With vdW-DF-cx, we obtain for Ag₂Sn [I4/mmm, #139] (remark: doubtful: it includes the strain energy of another functional's geometry) a formation enthalpy of -0.01 eV atom⁻¹.